DFT results

We ran PBEsol+DMFT on vanadium replacing platinum in L10 MnPt (substituted fraction x = 1/16) and found that its largest persistent d-electron local moment in the paramagnet is 3.682 μ_B and its highest instantaneous on-site magnetic moment of the d electrons is 3.825 μ_B.

We ran PBEsol+DMFT on Co5Pd3 in I4/mmm, No. 139 and found that its largest persistent d-electron local moment in the paramagnet is 1.616 μ_B and its highest instantaneous on-site magnetic moment of the d electrons is 1.890 μ_B.